Cu₂FeO₂(BO₃) (P2₁/c)
functional: r2SCAN+U
CBM spin splitting: 0.00 eV